Crystal, Space group, System, Theory, Remark, Result
InN, P63mc, "cleavage on the (10-10) plane, wurtzite structure, cut between atomic planes 2.05 Å apart, with In and N outermost on both sides", HSE06 on r2SCAN geometries, not checked against measurements, "relaxed cleavage energy (sum over both faces, 1×1 cell) 2.77 J m-2"
PtCoO2, R-3m, "mode I cleavage on (0001), delafossite-type, d = 2.00 Å between the separated layers, one surface O-terminated and the other Pt-terminated", RPBE on rescaled r2SCAN geometries, not checked against measurements, "relaxed cleavage energy (sum over both faces, 1×1 cell) 3.03 J m-2; rigid W_sep (both faces together, unrelaxed) 3.28 J m-2; ideal cleavage strength (rigid separation, estimated at the opening where the r2SCAN stress peaks) 33.0 GPa"
LiF, Fm-3m, "cleavage on the (210) plane, cut between atomic planes 0.89 Å apart, with Li and F outermost on both sides", DFT (r2SCAN), not checked against measurements, "relaxed cleavage energy (sum over both faces, 1×1 cell) 1.432 J m-2; rigid W_sep (both faces together, unrelaxed) 1.691 J m-2; peak tensile stress in unrelaxed cleavage 12.5 GPa; separation δ at maximum traction 0.45 Å; unrelaxed work of separation per bond broken 0.31 eV"
Ti, P63/mmc, "mode I cleavage on (11-20), interlayer spacing 1.47 Å at the cleavage plane", PBEsol on rescaled r2SCAN geometries, "not checked against measurements; a lower magnetic state may have been missed; may be of another magnetic state; in r2SCAN the structure is unstable, or nearly so, even before it's strained", "relaxed cleavage energy (sum over both faces, 1×1 cell) 4.18 J m-2; rigid W_sep (both faces together, unrelaxed) 4.52 J m-2"
Rh, Fm-3m, "cleavage along a (111) plane doped with Ir at Rh sites, Γ_Ir = 4.0 nm⁻² (1 per 4 primitive 2D cells), cell charge q = 0, cleaved between atomic planes spaced by 2.19 Å", RPBE on rescaled r2SCAN geometries, not checked against measurements, relaxed work of separation W_sep (both surfaces combined) 3.73 J m-2
CdTe, F-43m, "mode I cleavage on (100), stepped cut, 6.55 × 6.55 Å cell", DFT (r2SCAN), "not checked against measurements; the clean faces are a reconstruction, which may need heat to form; may depend on the slab's thickness", "Griffith work of fracture after relaxation (both fracture surfaces together, lowest-energy structure identified by r2SCAN) 0.707 J m-2"
Ir, Fm-3m, "cleavage along a (111) plane doped with Si at Ir sites, Γ_Si = 3.91 nm⁻² (1 per 4 primitive 2D cells), cell charge q = 0, cleaved between atomic planes spaced by 2.22 Å", PBEsol on rescaled r2SCAN geometries, not checked against measurements, relaxed work of separation W_sep (both surfaces combined) 4.93 J m-2
Cu, Fm-3m, "cleavage along a (111) plane doped with Ag at Cu sites, Ag coverage of the plane 18.09 atoms nm⁻² or 1 per primitive 1×1 cell, no net cell charge, cleavage through a 2.06 Å interlayer gap", r2SCAN+rVV10 on r2SCAN geometries, not checked against measurements, relaxed work of separation W_sep (both surfaces combined) 2.72 J m-2
AlAs, F-43m, "mode I cleavage on (111), interlayer spacing 2.46 Å at the cut, Al termination on one face and As on the other", PBEsol on rescaled r2SCAN geometries, not checked against measurements; may depend on the slab's thickness, "relaxed cleavage energy (sum over both faces, 1×1 cell) 2.72 J m-2; rigid W_sep (both faces together, unrelaxed) 3.07 J m-2"